Simulation summary

AK13 predicts that SnSi4C5 (P3m1) has a me* of 0.41 m_0.